Calculated properties

According to optPBE-vdW, V3Ru in Immm has an E<sub>form</sub> of -0.30 eV per atom.
According to DFT (r2SCAN), Hg<sub>2</sub>Zn<sub>2</sub>Se<sub>3</sub>Te in Cm, No. 8 ((001) biaxial strain, ε = -2.4%) has a softest optical mode frequency at q = 0 (negative if unstable) of 14.79 cm^-1.
According to DFT-PBEsol, Al<sub>3</sub>AsSb<sub>2</sub> in I-4m2, No. 119 (-3% uniaxial deformation along [001]) has a cell volume per atom of 26.8 Å3/atom.
At the DFT-PBEsol level, SrRuGa in P4/nmm, No. 129 shows an elastic modulus C<sub>33</sub> of 42.02 GPa, an elastic modulus C<sub>44</sub> of 13.97 GPa, an isotropically averaged Drude plasma energy of 3.159 eV, a Drude ħω_p (ab-plane component) of 3.438 eV, a c-axis Drude plasma frequency of 2.511 eV and a product of resistivity and electron mean free path, averaged over directions of 19.56 10⁻¹⁶ Ω m².